Computed values

With HSE06, we obtain for Li4CoCuN2 (P6/mmm) a calculated least direct gap of 0.61 eV. Calculations on Hf2ZrO6 (Imma) with HSE06 yield a calculated least direct gap of 5.66 eV. With HSE06+D3, we obtain for trifluorosulfonium tetrafluoroborate (R3m, #160) a calculated least direct gap of 7.88 eV, a density of 2.18 g/cm³ and an energy above competing phases of 5 meV/atom. With HSE06, we obtain for ThMg4As4 (R-3m) a calculated least direct gap of 1.80 eV. Calculations on CsInSi7Te12 (P1, #1) with HSE06 yield a calculated least direct gap of 2.55 eV, a calculated band gap with spin-orbit coupling of 2.37 eV, a density of 3.28 g/cm³ and an energy above competing phases of 33 meV/atom. With HSE06, we obtain for ScAsTe3 (C2/m) a calculated least direct gap of 0.64 eV. With r2SCAN0, we obtain for the rubidium rhenium oxide Rb4Re2O9 (P2_1, #4) a calculated least direct gap of 4.58 eV, a density of 4.81 g/cm³ and an energy above competing phases of 44 meV/atom. Calculations on SbSe (Cmce, #64) with r2SCAN+rVV10 yield a calculated least direct gap of 0.41 eV. Calculations on the thallium gallium aluminum iodide TlGa3Al4I16 (P1, #1) with HSE06 yield a calculated least direct gap of 3.76 eV. With r2SCANh, we obtain for Ga2GeSi2As2Se2 (P2_1, #4) a calculated least direct gap of 1.97 eV, a calculated band gap with spin-orbit coupling of 1.80 eV, a density of 4.61 g/cm³ and an energy above competing phases of 85 meV/atom. With HSE06, we obtain for the sodium silver titanium selenide NaAg3Ti2Se6 (P31m, #157) a calculated least direct gap of 1.25 eV. With HSE06, we obtain for Li2HgSiTe4 (I-42m, #121) a calculated least direct gap of 1.62 eV.